DFT results

crystal  symmetry  case  theory  remark  result
non-crystalline Ga-Zn oxide of metal composition Ga:Zn = 1:5  -  O atom (neighbours Ga at 1.89 Å (which has 4 O), Zn at 1.97 Å (3 O), Zn at 2.06 Å (4 O), Zn at 2.28 Å (5 O); 2.22 Å from the defect) at an O vacancy (charge +2; the missing O was bonded to 4 Zn; nearest metals Zn at 2.1 Å, Zn at 2.4 Å, Zn at 2.6 Å, Zn at 3.0 Å and Ga at 3.2 Å)  LAK on r2SCAN geometries  such values missed their lab check; a learned potential made the glass; includes a lasting rearrangement of the glass  NQCC C_Q for ¹⁷O 2.59 MHz; quadrupole asymmetry parameter η 0.35
amorphous In-Ga-Zn oxide (In:Ga:Zn = 1:1:4)  -  metal with a share of the trapped electrons at an O vacancy holding one H (charge -1; with two electrons trapped on metals)  LAK ΔSCF on r2SCAN geometries  not checked against measurements; a learned potential made the glass; without the cell's charged background, about 0.2 eV higher per unit of positive charge; some sites may ionize in a larger cell; some sites include a lasting rearrangement of the glass; most sites are probably less stable than at charge +1  Ga 2p ⟨ΔE$_{b}$⟩ over 7 Ga sites (zero at the mean Ga binding energy of the film without defects) -0.54 eV; minimum Ga 2p core-level shift (CLS) across 7 Ga sites, referenced to the mean Ga binding energy in the defect-free film -1.32 eV; highest Ga 2p core-level shift among 7 Ga sites, relative to the mean Ga 2p binding energy of the defect-free film 0.08 eV
interstitial W atom in hydrogenated amorphous silicon containing 10 at.% hydrogen  -  charge +2, mean over cells' lowest sites  r²SCAN  a learned potential made the glass; charge or spin leaves the guest in some cells; an electronic state is unsure  total magnetic moment 0.0 μB
ZrN  No. 225  in compression along [111], other stresses relaxed  GGA-PBEsol  not checked against measurements  ideal compressive strength (first maximum of the true stress) 53.9 GPa; nominal compressive strain at the stress maximum 20 %